When BaYAgSe3 (Cmcm) is calculated with DFT-LDA, the E_f is -1.60 eV/atom.